Computed values

- Al6 Na8 O24 S1 Si6 (P23, cubic): r2SCAN crystallographic density Dx 2.13 g/cc, decomposition energy (negative if stable) 7 meV/atom, cohesive energy 5.73 eV/atom
- Mg4As2O (I4/mmm), (101) surface: r2SCAN+rVV10 surface energy γ 1.0 J/m²
- Co1 La1 Si3 (I4mm, tetragonal), (110) face, without spin polarization: r2SCAN surface energy γ 1.4 J/m²
- Ni2 Pt1 V2 (Immm, orthorhombic): r2SCAN formation energy from the elements -0.4 eV/atom
- Gd1 I4 K1 (P2/m, monoclinic): HSE06 computed minimum direct band gap 3.57 eV, crystallographic density Dx 4.02 g/cc
- Be2 Bi1 Ni5 (P4/nmm, tetragonal): r2SCAN (remark: the magnetic order is undecided) maximum local magnetic moment 0.25 μB, net magnetization 0.00 T, modulus of the electron spin polarization P(EF) 0.00 %, energy of the lowest non-ferromagnetic order relative to the ferromagnetic state -1 meV per magnetic atom
- N4 O1 Si1 Th1 Y2 (I4/mcm, tetragonal), gap: HSE06, wavelength: 589, thickness: 500: r2SCAN with independent particles and HSE06's gap, at 589 nm refractive index n at 589 nm (below the direct band gap) 2.61, optical birefringence at λ = 589 nm (provided ħω is below the direct bandgap) 0.011
- Al5 Gd1 Lu2 O12 (I-42d, tetragonal): r2SCAN+rVV10 modulus of elasticity in shear 114 GPa, elastic modulus 287 GPa
- calcium zirconium borate (R-3, rhombohedral): r2SCAN crystallographic density Dx 3.64 g/cc, cohesive energy 6.89 eV/atom
- Co2 Ge1 Na1 O8 Pt1 (C2/m, monoclinic): r2SCAN formation energy from the elements -1.3 eV/atom
- Co2 Ga5 La1 (P4/mmm, tetragonal): r2SCAN net magnetization 0.0 μB per atom
- Ag1 Ca7 O16 Zn8 (Pm, monoclinic), (10-1) face: r2SCAN (remark: may be polar) surface energy γ 1.0 J/m²